Simulation summary

| formula | space group | theory | elastic constant C44 [GPa] | νH | longitudinal sound velocity vl (polycrystalline) [km/s] | transverse acoustic velocity vT in polycrystalline form [km/s] | elastic Debye temperature θD [K] |
|---|---|---|---|---|---|---|---|
| tetragonal intermetallic WRh₂Al₃ | #123 | PET-MAD-S 1.6 (machine-learned potential) | 129.2 | 0.279 | 5.856 | 3.240 | 447.4 |